Calculated properties

crystal & case & functional & remark & result \\
\hline
OH-terminated α-cristobalite SiO2(101) with 4.9 OH nm⁻² as single silanols & reaction O-SiH3* + iPrOH → O-SiH2(OiPr)* + H2 (co-reactant's ligand exchange; following O-H* + SiH3(NiPr2) → O-SiH3* + HNiPr2; the grafted Si is bonded to one O of the surface), calculated in a cell of 1.63 square nanometers & HSE06-D3(BJ)//r2SCAN+rVV10 & - & computed thin-slab Eg including surface states prior to reaction 7.51 eV; vacuum-referenced highest occupied level of the unreacted slab -8.86 eV; energy of the slab's lowest unoccupied state relative to the vacuum level before reaction -1.35 eV; computed energy gap of the thin slab including surface states at the reaction's saddle point 5.96 eV; computed post-reaction bandgap of the thin slab with surface states included and any volatile product desorbed 7.10 eV; energy of the slab's highest occupied state with respect to vacuum after reaction and desorption of any gaseous byproduct -8.12 eV \\
Si(111), with one Cl on each top Si atom & etch step (*Si)3SiCl + NH3(g) → (*Si)3Si(NH2) + HCl(g) (NH3 replacing Cl), 1.15 nm² cell & HSE06-D3(BJ)//r2SCAN+rVV10 & its k-points omit Γ, so the gap may be too wide & computed Eg of the thin slab before reaction, surface states included 1.76 eV; vacuum-aligned HOMO level of the starting slab -6.33 eV; slab LUMO energy vs. vacuum before the reaction step -4.57 eV; computed Eg (thin slab with surface states, after the step, any gaseous product desorbed) 1.74 eV; slab HOMO energy vs. vacuum after reaction, with any gas-phase product removed -6.08 eV; E_LUMO − E_vac of the slab (after the step, any gaseous product desorbed) -4.34 eV \\